Computed values

1. FrH4I3 in C2/m: r2SCAN+rVV10 average Bader volume of Fr 44.9 Å^3, average Bader volume of H 10.6 Å^3, average Bader volume of I 52.2 Å^3